Computed values

We ran a calculation of effective masses (r²SCAN on HSE06's structure, without spin-orbit coupling) on Pb16HgZr15O48 in P1, #1 and found that its smallest principal value of the conduction-band effective mass tensor is 8.25 m_e, its m*_DOS,e is 8.07 m_e, its CB to CB+1 separation ΔE at the CBM k-point is 3.44 eV, its minimum energy separation to the next conduction band for states near the CBM is 2.66 eV, its magnitude of the exchange splitting of the conduction band edge is 0.00 eV and its average hole effective mass is 1.08 m_e.
We ran r²SCAN+rVV10 on SrAg2Sn2Cl8 in Pnn2, #34 and found that its smallest principal value of the conduction-band effective mass tensor is 0.76 m_e, its largest principal value of the conduction-band effective mass tensor is 3.30 m_e, its CB to CB+1 separation ΔE at the CBM k-point is 0.21 eV, its minimum energy separation to the next conduction band for states near the CBM is 0.03 eV, its magnitude of the exchange splitting of the conduction band edge is 0.00 eV and its smallest principal effective mass of holes is 1.12 m_e.